compound; symmetry; case; method; remark; isotropic component of the ¹⁷⁷Hf hyperfine tensor [MHz]; ¹⁷⁷Hf dipolar HFC A_dip (A∥ = A_iso + 2A_dip) [MHz]
monoclinic HfO2; P21/c; interstitial Fe, charge +3, spin 3/2, about Ci symmetry, nucleus: Hf with 7 O at 2.02 to 2.24 Å and 1 Fe at 2.59 Å, 2.59 Å from the atom with the most spin, mean of 2 alike; PBEsol on HSE06 geometries; "hardly checked against measurements for such a metal; the isotropic part lacks core polarization"; -1.94; -0.27